Relaxed structures from a DFT study of these cases:
- a layer of atomic O on the Co/Si-terminated CoSi2(110) surface; 4.9 O atoms/nm²
- subsurface interstitial O under the Co/Si-terminated CoSi2(110) surface
- inward diffusion of O at the Co/Si-terminated CoSi2(110) surface
- outward diffusion of O at the Co/Si-terminated CoSi2(110) surface
- the transition state for diffusion of O into the Co/Si-terminated CoSi2(110) surface

They can include metastable forms, forms that only their symmetry keeps from distorting, and reference structures, such as a clean host or a free molecule. Many lattices were held, and may come from another functional. Learned potentials proposed many of the starting structures, and made any amorphous part.

A slab (24 Co, 4 O and 48 Si atoms), relaxed in rev-vdW-DF2 with the first 24 atoms held:
76
Lattice="9.2596 0 0 -3.0865 8.73 0 0 0 23" pbc="T T F"
Si 0.772 1.091 5.5
Co 3.086 1.091 5.5
Si 5.401 1.091 5.5
Co 0 3.274 5.5
Si 2.315 3.274 5.5
Si 6.945 3.274 5.5
Si -0.772 5.456 5.5
Si 3.858 5.456 5.5
Co 6.173 5.456 5.5
Si 0.772 7.639 5.5
Co 3.086 7.639 5.5
Si 5.402 7.639 5.5
Co 0 0 7.39
Si 2.315 0 7.39
Si 6.945 0 7.39
Si -0.772 2.183 7.39
Si 3.858 2.183 7.39
Co 6.173 2.183 7.39
Si 0.772 4.365 7.39
Co 3.087 4.365 7.39
Si 5.401 4.365 7.39
Si -2.315 6.548 7.39
Co 0 6.548 7.39
Si 2.315 6.548 7.39
Si 0.771 1.075 9.287
Co 3.089 1.101 9.273
Si 5.41 1.107 9.301
Co 0.009 3.267 9.272
Si 2.317 3.275 9.283
Si 6.944 3.263 9.3
Si -0.783 5.441 9.269
Co 6.169 5.449 9.308
Si 3.862 5.463 9.276
Co 3.09 7.649 9.281
Si 5.401 7.638 9.288
Si 0.777 7.651 9.27
Si 2.299 0 11.147
Si 0.793 4.385 11.143
Co -0.024 6.549 11.135
Si 2.297 6.529 11.14
Si -0.749 2.175 11.155
Si 3.868 2.18 11.166
Co 6.186 2.193 11.237
Co 3.111 4.361 11.172
Si 5.423 4.372 11.227
Si 6.922 6.541 11.214
Si 3.84 8.719 11.196
Co 6.152 8.711 11.204
Co 3.1 1.077 12.998
Co 0.022 3.33 13.029
Co 3.044 7.563 13.046
Si 0.774 7.667 13.003
Si 5.417 1.048 13.114
Si 0.804 1.136 13.051
Si 7.042 3.225 13.086
Si 2.34 3.254 13.083
Si 3.85 5.442 13.088
Si -0.734 5.505 13.068
Co 6.2 5.492 13.128
Si 5.366 7.655 13.131
O 6.398 3.968 14.637
Co 0.002 6.708 14.839
Co 9.153 0.214 14.907
Co 6.382 1.946 14.948
Si 3.947 2.14 14.935
Co 3.116 4.31 14.926
Si 0.807 4.52 14.895
Si -2.288 6.834 14.945
Si 2.255 0.17 15.018
Si -0.534 2.369 15.032
Si 2.321 6.467 15.026
Si 3.783 8.553 15
Si 5.157 4.887 15.359
O 0.062 3.555 16.082
O 3.107 7.49 16.131
O 6.075 6.026 16.161
